Simulation summary

DFT-PBEsol run on barium titanium ruthenium arsenide (BaTiRuAs2) (I-4m2, #119) finished: D(E) averaged from about 0.2 eV below to about 0.2 eV above E_F = 0.529 states/eV per atom, directionally averaged bare plasma frequency = 3.392 eV, intraband plasma frequency ω_p (E ∥ ab) = 3.986 eV, Drude plasma energy ħω_p along the c axis = 1.654 eV, orientation-averaged ρλ product = 18.73 10⁻¹⁶ Ω m², ρλ figure of merit for basal-plane transport = 13.71 10⁻¹⁶ Ω m²